Computed values

- SiH₃-SiH₃ + HF reaction in water (Si–Si cleavage, cluster model of Si), microsolvated by 6 extra waters, 1 mol/L etchant, associative route, not the most favorable path found: ωB97M-V/SMD//B3LYP-D4 (remark: this method missed its lab check; rough, as a constrained structure stands in for a saddle) largest free energy barrier at 25 °C measured from the reactants or any preceding minimum 107.0 kJ/mol
- V_Si near the Si₂N₂O/Si(001) interface, Δz = 2.3 Å into Si from interface 1, site with coordination 4 (all Si): HISS (remark: one site in one model; one charge is only metastable; a nearby site is lower; a lower state of another sort isn't counted; not converged with the cell's size; the same calculation in HSE06 missed its lab check) -1/-2 CTL with respect to the VBM of Si 1.60 eV
- zircon-type HfO₄Si, B replacing Si paired with Y replacing Hf, most favourable atomic arrangement for each defect charge: HSE (remark: not checked against measurements) formation energy relative to the unstrained crystal at -1.5% hydrostatic volume strain, defect charge 0 116 meV, formation energy relative to the unstrained crystal at +1.5% hydrostatic volume strain, defect charge 0 -130 meV, formation enthalpy change of the defect in charge state 0 with -2% equibiaxial strain in the (001) plane 114 meV, formation enthalpy change of the defect in charge state 0 with +2% equibiaxial strain in the (001) plane -226 meV, strain-induced shift in formation energy for the lowest-energy defect orientation, uniaxial stress along [100], -1% strain, q = 0 6 meV, strain-induced shift in formation energy for the lowest-energy defect orientation, uniaxial stress along [100], +1% strain, q = 0 -88 meV
- amorphous ternary oxide containing indium and zinc in a mole ratio of 1 to 3, Zn atom (bonded to 4 O; 2.87 Å from the defect) at an O vacancy with one H 3.9 Å away (charge -1; as H on metal; the missing O was bonded to 1 In and 3 Zn; the metals nearest to the vacant site are Zn at 1.5 Å, Zn at 1.7 Å, Zn at 1.8 Å, Zn at 2.6 Å and Zn at 2.9 Å): LAK on r2SCAN geometries (remark: such values missed their lab check; a learned potential made the glass; metals trap two of the electrons, and in HSE06 such forms are almost never as stable as charge +1) nuclear quadrupole coupling constant C_Q of ⁶⁷Zn -21.0 MHz
- interstitial H in amorphous In-Ga-Zn oxide (In:Ga:Zn = 3:1:1), 168-atom sample no. 5, Fermi level at the conduction band minimum, against ½H2: r²SCAN (remark: a learned potential made the glass; the activation energy is too high, to judge by measurements) formation plus migration energy for long-range diffusion, from the lowest-energy site, charge state +1 -0.08 eV
- RuTi [Pm-3m], vacancy-mediated migration of Fe, Ru-site substitutional–vacancy pair, vacancy also on the Ru site: optB86b-vdW on r2SCAN geometries (remark: not checked against measurements) vacancy–solute binding energy, positive for attraction 0.07 eV
- gaseous VOCl3, name: trichlorooxovanadium: binary-encounter-Bethe (BEB) theory on G0W0 levels//ωB97X-D3(BJ) (remark: not checked against measurements) total electron-impact ionization cross section at 12 eV 0.00214 Å², total electron-impact ionization cross section at 15 eV 1.40 Å², total electron-impact ionization cross section at 20 eV 4.89 Å², total electron-impact ionization cross section at 30 eV 9.51 Å², total electron-impact ionization cross section at 50 eV 13.4 Å², total electron-impact ionization cross section at 70 eV 14.3 Å²
- zinc blende SZn, Si replacing S: r2SCAN with HSE06 band edges + a polaron self-interaction correction (remark: may be too deep; the host's gap may be too narrow) (-1/-2) double acceptor level above the valence band 2.63 eV, (-1/-2) double acceptor level below the conduction band 0.75 eV
- bare θ-TaN(0001), ending in Ta, F atom (in C5HF6O2; bonded to C; one of 6 alike) of reacted hexafluoroacetylacetone (enol) (split into C5HF6O2 (on Ta) and H (on Ta)), coverage 1.12 per nm²: PBEsol ΔSCF on r2SCAN+rVV10 geometries (remark: its lab check passed, but had no case like this; the surface is metastable, as it has a lower form; other products may be lower) F 1s binding energy (referenced to the Fermi level, calibrated to one measured line) 687.12 eV
- pristine (110) surface of rutile SnO₂, ordered monolayer of the amine C4H11N (R-NH2 → RNH2*, R = butyl), 3.11 molecules/nm², 2 per cell: r2SCAN+rVV10 on rev-vdW-DF2 geometries (remark: not checked against measurements; sensitive to the slab's thickness) monolayer formation energy per molecule from the uncoated substrate and the vapor (negative values favorable) -2.22 eV
- reaction CHC* → CH* + C* on Al-terminated D023-ZrAl3(110): harmonic transition-state theory on optB88-vdW//rev-vdW-DF2 (remark: the same calculation in rev-vdW-DF2 missed its lab check on barriers; the saddle has no imaginary mode on a rigid slab) log10 of the forward rate constant in s⁻¹ at 200 °C 1.1, log10 of the forward rate constant in s⁻¹ at 300 °C 3.2, log10 of the forward rate constant in s⁻¹ at 400 °C 4.6, 300 °C reverse rate constant per site at unit coverages, log10(k/s⁻¹) 1.1
- amorphous phase of In-Ga-Zn-O with 1:1:2 cation stoichiometry, O atom (bonded to 1 Ga and 3 Zn at 1.82 to 2.07 Å), defect-free quenched configuration #7: r²SCAN (remark: such values missed their lab check; a learned potential made the glass) ¹⁷O C_Q -2.51 MHz, η_Q 0.25
- a free-standing (-111) film of 6 cation layers cut from monoclinic (P21/c) ZrO2, with 2 H2O taken up on each face, doped with 2 N for O and 1 O vacancy per 44 Å² cell, dopants in the outermost cation layer: r2SCAN on r2SCAN+rVV10 geometries (remark: not checked against measurements; sensitive to the arrangement of H) ΔE_vac(doped) − ΔE_vac(undoped) with ΔE_vac taken as dopant-side face minus far face -0.84 eV
- slab model of the orthorhombic Pca21 HfO₂ (100) surface (free-standing, 6 cation layers), polarization axis c, 1×2 in-plane supercell, no surface passivation, 1 Hf replaced by Be plus 1 O vacancy per 51 Å², substitution in the cation layer nearest the surface: r2SCAN+rVV10 (remark: not checked against measurements; the doped film is only metastable) dopant solution energy per Be atom, wurtzite BeO consumed and monoclinic HfO₂ released 0.283 eV per Be, ΔE_vac(doped) − ΔE_vac(undoped) with ΔE_vac taken as dopant-side face minus far face 0.04 eV
- Hf(cyclo[CCHCHCHCH])(NH) adsorbed on Hf/N-terminated HfN(100): rev-vdW-DF2 length of the Hf–N bond in the adsorbed state 2.01 angstrom
- interstitial O in amorphous Ga-Zn oxide (Ga:Zn = 1:5), at a site where it rests at charge 0 as a peroxide ion, with O bonded to Ga at 1.93 Å, Zn at 2.03 Å, Zn at 2.18 Å, and O bonded to Zn at 2.07 Å, Ga at 2.25 Å: HSE06 (relaxed in HSE06) (remark: a learned potential made the glass; not checked against measurements, and a related check on crystals missed; one site in one model; includes a lasting rearrangement of the glass) (-1/-2) double acceptor level below the conduction band 1.39 eV, (-1/-2) double acceptor level above the valence band 1.15 eV
- cubic GaP, S replacing P, charge +1, atom: P with 4 Ga at 2.34 to 2.38 Å, 3.9 Å from the defect: HSE06 ΔSCF on r2SCAN geometries (remark: such values missed their lab check, which had only other elements; one k-point can split like atoms by about 0.3 eV) ΔE_B(P 2p) relative to the perfect crystal 0.34 eV
- a free-standing (100) film of 6 cation layers cut from cubic (fluorite, Fm-3m) CeO2, with 3 HF taken up on each face per 29 Å² cell: r2SCAN+rVV10 (remark: not checked against measurements) cation sublattice layer spacing L1–L2 (L1 at the surface, both faces averaged) 2.726 angstrom, cation sublattice layer spacing L2–L3 (L1 at the surface, both faces averaged) 2.715 angstrom, cation sublattice layer spacing L3–L4 (L1 at the surface, both faces averaged) 2.715 angstrom
- hexagonal GaN, Zn replacing Ga paired with the Ga vacancy, spin magnetic moments of 2 and 3 μB in charge states 0 and -1, respectively, metastable in charge state 0: DD-r2SCAN (remark: the same atoms are lower as another defect; may be a broken-symmetry spin state; the spin is unsure; such values missed their lab check) PL band width W(0 K) for hole capture by the -1 state 0.40 eV
- amorphous Ga-Zn oxide (Ga:Zn = 1:2), Zn atom (bonded to 4 O; 3.96 Å from the defect) at interstitial H (charge -1; as a hydroxyl; nearest metals Ga at 2.5 Å, Zn at 2.6 Å, Zn at 2.7 Å, Zn at 2.8 Å and Ga at 2.8 Å): HSE06 on r2SCAN geometries (remark: such values missed their lab check; a learned potential made the glass; metals trap two of the electrons, and in HSE06 such forms are almost never as stable as charge +1) nuclear quadrupole coupling constant C_Q of ⁶⁷Zn 12.3 MHz
- α-cristobalite SiO₂(101) with 4.9 single Si-OH groups per nm², reaction O-V(NMe2)3* + H2O + H2O → O-V(NMe2)2(OH)* + HNMe2 + H2O (co-reactant's ligand exchange; following O-H* + V(NMe2)4 → O-V(NMe2)3* + HNMe2; the grafted V is bonded to one O of the surface), cell cross-section 1.63 nm² parallel to the surface: r2SCAN+rVV10 (remark: not checked against measurements; the reference surface isn't in its lowest form; the reference surface relaxed to a lower form) ΔE_coads, both molecules before reaction, negative means bound -0.61 eV, net reaction energy including product desorption, from separated reactants to separated products -0.10 eV, ΔE_rxn from the separated reactants to the separated products, at the most favourable site found -0.38 eV, reaction energy ΔE, separated reactants → adsorbed products (before desorption) -1.25 eV, total desorption energy for the two gaseous byproducts 1.15 eV
- amorphous HfOF2, reaction Hf* + 4 F* + H2(g) → Hf vacancy + HfHF3(g) + HF(g) at a top Hf atom (originally bonded to 6 F), 1.39 nm² cell: r2SCAN+rVV10 (remark: this method missed its lab check on which materials etch; one site of one small amorphous model) overall reaction energy per atom removed 5.11 eV
- surface reaction HCOOH* → COOH* + H* over Ru(10-15) at a Me-amd coverage of 2.4 per nm², 1.69 nm² cell, Me-amd: N,N'-dimethylacetamidinate: optB88-vdW//rev-vdW-DF2 (remark: the same calculation in rev-vdW-DF2 missed its lab check on clean surfaces' barriers; no saddle, as the path falls straight to the products) energy of the highest point on the proposed path relative to the adsorbed reactant 0.15 eV, E_max(proposed path) − E(separately adsorbed products) 1.11 eV
- the aqueous cleavage of the Si-N bond of Si(NH2)3-NH2 (a cluster model of silicon nitride) by water, 1 further explicit water, in pure water, associative path: DLPNO-CCSD(T)/CBS//B3LYP-D4 plus ωB97M-V/SMD solvation (remark: this method missed its lab check; the change with temperature is unreliable; ωB97M-V's Si-N barriers are far below those from measured etch rates) log10 of the per-bond transition state theory rate in s⁻¹ at 80 °C in pure H2O -2.9, log10 of the per-bond transition state theory rate in s⁻¹ at 160 °C in pure H2O -1.3
- α-Al₂O₃, Ca replacing Al paired with N replacing O, most favourable atomic arrangement for each defect charge: DD-r2SCAN (remark: not checked against measurements) minimum principal component of the elastic dipole tensor for q = 0 (positive = expansive) 18.5 eV, middle principal value of the elastic dipole tensor P_ij at q = 0 (positive = expands the crystal) 23.2 eV, largest eigenvalue of the defect force-dipole tensor at charge 0 (positive when the defect expands the lattice) 32.4 eV
- amorphous In-Ga oxide (In:Ga = 1:2), In atom (bonded to 6 O; 3.66 Å from the defect) at interstitial H (charge -1; as H on metal; nearest metals Ga at 1.7 Å, In at 2.1 Å, Ga at 2.5 Å, Ga at 3.1 Å and Ga at 3.4 Å): r²SCAN (remark: not checked against measurements; a learned potential made the glass; usually not the lowest form at this charge; without the cell's charged background, about 0.2 eV higher per unit of positive charge; with the core hole its sign may differ) initial-state ΔBE(In 1s) vs. the In mean in the defect-free film 0.35 eV, In 1s BE shift (initial state only, same atom, defective minus pristine) 0.01 eV
- the aqueous cleavage of the Ge-Si bond of GeH2(SiH3)-SiH3 (a cluster model of SiGe) by water, 2 further explicit waters, in pure water, direct path with no adduct: ωB97M-V/SMD//B3LYP-D4 (remark: this method missed its lab check; ωB97M-V's barriers for Ge and SiGe are far above those from measured etch rates) gas-phase electronic energy term in the Gibbs free energy barrier ΔG‡ at 25 °C 168.9 kJ/mol, ΔΔG‡_solv (continuum model, 25 °C) -6.2 kJ/mol, zero-point energy contribution to the Gibbs free energy of activation at 25 °C 3.1 kJ/mol, thermal enthalpy correction to ΔG‡ (excluding ZPE) at 25 °C -2.2 kJ/mol, -TΔS term in the Gibbs free energy barrier at 25 °C 46.0 kJ/mol
- Mo(110) slab with a p(2×1) array of O adatoms in threefold-coordinated hollows (½ monolayer), C atom (bonded to H, 2 C and Ru; one of 6 alike) of intact adsorbed (benzene)(1,3-cyclohexadiene)ruthenium, adsorbate coverage of 0.89 per nm²: r2SCAN ΔSCF on r2SCAN+rVV10 geometries (remark: not checked against measurements; partly dissociated, with a bond stretched by over 18%; at best metastable, as a reacted form is lower) core-level C 1s binding-energy shift (relative to C bonded to H, 2 C and Ru in gaseous Ru(C6H6)(chd), a weighted mean over 10 such atoms, after adding the adsorbate-free surface's work function) -0.37 eV, initial-state part of the C 1s shift (relative to C bonded to H, 2 C and Ru in gaseous Ru(C6H6)(chd), a weighted mean over 10 such atoms, after adding the adsorbate-free surface's work function) 1.55 eV, final-state (screening) part of the C 1s shift (relative to C bonded to H, 2 C and Ru in gaseous Ru(C6H6)(chd), a weighted mean over 10 such atoms, after adding the adsorbate-free surface's work function) -1.92 eV
- a single In adatom on monolayer MoTe2: HSE06//r2SCAN+rVV10 (remark: the same calculation in r2SCAN+rVV10 missed its lab check on barriers) hopping diffusion barrier E_hop along the lowest-barrier direction 0.144 eV
- amorphous ternary oxide containing gallium and zinc in a mole ratio of 5 to 1, Ga atom (bonded to 5 O; 3.62 Å from the defect) at an O vacancy holding one H (charge +1; as H on metal; the missing O was bonded to 3 Ga; nearest metals Ga at 1.6 Å, Ga at 1.9 Å, Ga at 3.0 Å, Ga at 3.2 Å and Ga at 3.6 Å): LAK on r2SCAN geometries (remark: such values missed their lab check; a learned potential made the glass; includes a lasting rearrangement of the glass) nuclear quadrupole coupling constant C_Q of ⁷¹Ga -13.7 MHz
- clean (100) surface of TiN, one impact of a neutral 5 eV O atom, 0 K slab, normal-incidence trajectory whose line lies 1.08 Å from N at the top and 1.12 Å from Ti 0.2 Å under the top: r2SCAN molecular dynamics (remark: not checked against measurements; one trajectory, not a mean) relaxed O depth below the highest host atom (negative above), for the O that stays -2.1 angstrom, number of the slab's original bonds that stay broken between surviving atoms after relaxing 0.00
- near-interface C_O in an a-Al₂O₃/a-InGaZn₄O₇ stack, in the amorphous InGaZn₄O₇, 6.6 Å away from interface 1: HISS (remark: one site in one model; one charge is only metastable; the glass itself may hold the carrier; includes a wider rearrangement of the stack; the same calculation in HSE06 missed its lab check) E_t − E_v (+2/+1), a-InGaZn₄O₇ 4.26 eV